Simulation summary

With r²SCAN, we obtain for ZnGeN2 (space group I-42d) an energy of formation of -0.33 eV per atom.